[HSE12] TiIr2Al5 (I4/mmm): computed VBM–CBM gap = 0.00 eV
[r²SCAN+SOC] hexagonal Y3RuGa3Ge2 (P-62m): near-Fermi-level density of states (DOS, window half-width ≈ 0.2 eV) = 0.281 states/eV per atom
[SG4] rhombohedral CuAuSn6 (R-3): computed VBM–CBM gap = 0.00 eV
[PBEsol] rhombohedral Fe3CoSi4 (R3), +3.6% (0001) biaxial strain, out-of-plane dimension fixed: near-Fermi-level density of states (DOS, window half-width ≈ 0.2 eV) = 0.696 states/eV per atom, spin polarisation in the vicinity of the Fermi level = -35.00 %, largest local magnetic moment (spin contribution) = 0.948 μB, E(ε) − E(0) = 40.30 meV per atom, average in-plane normal stress (+ tensile, − compressive) = 15.61 GPa